Simulation summary

MACE-MPA-0 (machine-learned potential) gives PbSb<sub>2</sub>Te<sub>4</sub> in I-4m2 an enthalpy of formation of -0.13 eV/atom. DFT (PBE) predicts that an ultrathin sheet of Ba<sub>5</sub>SnO<sub>6</sub> (using the Pb<sub>5</sub>SnO<sub>6</sub> cell parameters) (remark: doubtful) has a CBM depth below vacuum of 1.15 eV. DFT (PBEsol) gives Ba<sub>3</sub>Si<sub>6</sub>N<sub>4</sub>O<sub>9</sub> in P3 ((0001)-plane biaxial strain: +3%) a m<sub>e</sub>* of 0.42 m₀. DFT (PBE) predicts that ZrSnO<sub>4</sub> in P-4m2 (remark: doubtful: the cell is unstable against strain in DFT) has an elastic stiffness c11 of 270.7 GPa, an elastic stiffness c12 of 226.4 GPa, an elastic stiffness c13 of 61.82 GPa, an elastic stiffness c33 of 210.7 GPa and an elastic stiffness c44 of -197.9 GPa. MACE-MPA-0 (machine-learned potential) gives TaCoNi<sub>2</sub>Al<sub>2</sub> in Amm2 (remark: doubtful: it relaxed to a cell whose proportions differ from the given one's by over 8%) a volume per atom of 12.9 Å^3/atom. PBE+U predicts that Gd<sub>2</sub>Cu<sub>9</sub>Mn<sub>3</sub>P<sub>7</sub> in Pm has a net spin moment of 0.46 μB/atom. r2SCAN meta-GGA gives Ti<sub>2</sub>Si<sub>3</sub>C<sub>5</sub> in P3m1 (under 8 GPa) a volume per atom of 11.0 Å^3/atom. PBE+D3(BJ) gives InSe in R3m ((0001)-plane biaxial strain: -0.75%) a total energy per atom referenced to zero strain of 0.973 meV atom⁻¹ and an average in-plane stress (tensile positive) of -0.576 GPa.